First-principles data

1. TeAsBr (space group C2/m, no. 12): HSE06+D3 minimum nearest-neighbour distance for Te 2.635 Å